Calculated properties

Task: estimate the HISS result for oxygen vacancy (V_O) close to the interface between amorphous HfO2 and amorphous InGa3Zn2O8 (interface 2, depth 0.7 Å into a-InGa3Zn2O8, CN(Ga) = 1, CN(Hf) = 1, CN(Zn) = 1) (remark: one site in one model; shallow levels aren't counted; a lower structure may be missing).
Answer: equilibrium charge state over the entire bandgap of amorphous InGa3Zn2O8 2 e

Q: What does HSE06 give for oxygen vacancy (V_O) close to the interface between amorphous Al2O3 and amorphous InGa3Zn2O8 (depth in a-Al2O3 = 0.7 Å, relative to interface 1) (remark: one site in one model; shallow levels aren't counted; a lower structure may be missing)?
A: The equilibrium charge state over the entire bandgap of amorphous InGa3Zn2O8 is 2 e.